First-principles data

Compound; System; Theory; Remark; Infrared intensity (per cell, field normal to the surface) [km/mol]
Si(100)-(2×1), with one OH and one H on each dimer, and every OH on the same side of the row; "band of the twist of CH2 bonded to C and N (mixed with the rock of CH3 bonded to C; the lower in wavenumber of 2 such; one mode per cell) at the reacting site after the step O-H* + Hf(NEtMe)4 → O-Hf(NEtMe)3* + HNEtMe, 1.2 nm² cell"; rev-vdW-DF2; "not checked against measurements; the product may have lower forms"; 0.1